Task: estimate the r2SCAN (on a learned potential's structures, which DFT didn't relax again where its forces were small, with any size correction from that potential's own relaxations) result for Lu2SrO4 (No. 62) (remark: here with no correction for the supercell's size).
Answer: migration barrier for interstitial Cu along the easiest path 0.58 eV

Task: estimate the r2SCAN (on a learned potential's structures, which DFT didn't relax again where its forces were small, with any size correction from that potential's own relaxations) result for Ta3O6N (No. 8) (ion: Cu, by: interstitial, directions: 1) (remark: here with no correction for the supercell's size).
Answer: migration barrier for interstitial Cu along the easiest path 0.614 eV

Task: estimate the r2SCAN (on a learned potential's structures, which DFT didn't relax again where its forces were small, with any size correction from that potential's own relaxations) result for SnTi3O8 (No. 3) (remark: here with no correction for the supercell's size).
Answer: migration barrier for interstitial Cu along the easiest path 0.762 eV

Q: What does r2SCAN+U (on a learned potential's structures, which DFT didn't relax again where its forces were small, with any size correction from that potential's own relaxations) give for YCr(BO3)2 (R-3)?
A: The migration barrier for interstitial Cu along the easiest path is 0.224 eV.

Q: What does r2SCAN+U (on a learned potential's structures, which DFT didn't relax again where its forces were small, with any size correction from that potential's own relaxations) give for V3TiO9 (No. 9)?
A: The migration barrier for interstitial Cu along the easiest path is 0.467 eV.

Q: What does r2SCAN+U (on a learned potential's structures, which DFT didn't relax again where its forces were small, with any size correction from that potential's own relaxations) give for CrFeTeO6 (No. 102)?
A: The migration barrier for interstitial Cu along the easiest path is 1.393 eV.

Task: estimate the r2SCAN (on a learned potential's structures, which DFT didn't relax again where its forces were small, with any size correction from that potential's own relaxations) result for monoclinic ZrLi2O3.
Answer: migration barrier for interstitial Cu along the easiest path 0.206 eV

Task: estimate the r2SCAN (on a learned potential's structures, which DFT didn't relax again where its forces were small, with any size correction from that potential's own relaxations) result for Mg3TeO6 (R3) (ion: Cu, by: interstitial, directions: 1).
Answer: migration barrier for interstitial Cu along the easiest path 0.987 eV

Task: estimate the r2SCAN (on a learned potential's structures, which DFT didn't relax again where its forces were small, with any size correction from that potential's own relaxations) result for V2CaO6 (No. 12) (ion: Cu, by: interstitial, directions: 1) (remark: here with no correction for the supercell's size).
Answer: migration barrier for interstitial Cu along the easiest path 0.34 eV

Task: estimate the r2SCAN (on a learned potential's structures, which DFT didn't relax again where its forces were small, with any size correction from that potential's own relaxations) result for In2(CN2)3 (R-3c).
Answer: migration barrier for interstitial Cu along the easiest path 1.208 eV

Q: What does r2SCAN (on a learned potential's structures, which DFT didn't relax again where its forces were small, with any size correction from that potential's own relaxations) give for GeSi2O6 (C2/c) (remark: here with no correction for the supercell's size)?
A: The migration barrier for interstitial Cu along the easiest path is 0.425 eV.

Task: estimate the r2SCAN (on a learned potential's structures, which DFT didn't relax again where its forces were small, with any size correction from that potential's own relaxations) result for Ti2ZrC2 (No. 166) (ion: Cu, by: interstitial, directions: 1).
Answer: migration barrier for interstitial Cu along the easiest path 2.16 eV

Task: estimate the r2SCAN (on a learned potential's structures, which DFT didn't relax again where its forces were small, with any size correction from that potential's own relaxations) result for breyite (CaSiO3).
Answer: migration barrier for interstitial Cu along the easiest path 0.859 eV

Task: estimate the r2SCAN (on a learned potential's structures, which DFT didn't relax again where its forces were small, with any size correction from that potential's own relaxations) result for CaGeO3 perovskite (Pnma) (ion: Cu, by: interstitial, directions: 1).
Answer: migration barrier for interstitial Cu along the easiest path 0.662 eV

Task: estimate the r2SCAN (on a learned potential's structures, which DFT didn't relax again where its forces were small, with any size correction from that potential's own relaxations) result for AlTaO4 (Pbcn).
Answer: migration barrier for interstitial Cu along the easiest path 1.146 eV

Q: What does r2SCAN (on a learned potential's structures, which DFT didn't relax again where its forces were small, with any size correction from that potential's own relaxations) give for ZrCaGeO5 (No. 2)?
A: The migration barrier for interstitial Cu along the easiest path is 0.519 eV.

Task: estimate the r2SCAN (on a learned potential's structures, which DFT didn't relax again where its forces were small, with any size correction from that potential's own relaxations) result for Pt3SrO6 (No. 65) (ion: Cu, by: interstitial, directions: 1).
Answer: migration barrier for interstitial Cu along the easiest path 1.014 eV

Task: estimate the r2SCAN (on a learned potential's structures, which DFT didn't relax again where its forces were small, with any size correction from that potential's own relaxations) result for VScO4 (No. 63) (ion: Cu, by: interstitial, directions: 1).
Answer: migration barrier for interstitial Cu along the easiest path 1.262 eV

Q: What does r2SCAN (on a learned potential's structures, which DFT didn't relax again where its forces were small, with any size correction from that potential's own relaxations) give for Ta3LiO8 (No. 3) (ion: Cu, by: interstitial, directions: 1)?
A: The migration barrier for interstitial Cu along the easiest path is 0.593 eV.

Q: What does r2SCAN+U (on a learned potential's structures, which DFT didn't relax again where its forces were small, with any size correction from that potential's own relaxations) give for AlMnSiO5 (No. 62) (ion: Cu, by: interstitial, directions: 1)?
A: The migration barrier for interstitial Cu along the easiest path is 0.815 eV.